[rev-vdW-DF2 on r²SCAN+rVV10 geometries] compacted SiO2 glass, one HF molecule, site of lowest insertion energy in one supercell, nearest atom of the unperturbed glass 2.47 Å from its center, tightest contact H–O 1.57 Å (remark: not checked against measurements; the glass is a bond-switching model): E(host + dissolved gas) − E(host) − E(free gas) = -0.31 eV